First-principles data

formula & symmetry & method & magnetic moment per atom [Bohr magnetons per atom] \\
\hline
olivine-type sodium manganese phosphate & - & HSE06 & 0.00 \\
TlAgS2 & Pmc21 & HSE06 & 0.00 \\
tetragonal ordered Rb0.5Na0.5MnP & P4/nmm & r2SCAN+rVV10 & 0.00 \\
monoclinic SrCuMnAsO6 & C2 & r2SCAN & 0.00 \\
monoclinic Li4Ti3O8 & C2 & r2SCAN+U & 0.00 \\
rhombohedral NiPd2Cu & R-3m & r2SCAN & 0.33 \\
Na2BeSnSe4 & C2 & r2SCAN+rVV10 & 0.00 \\
SrCaHgIn7 & P4mm & r2SCAN & 0.00 \\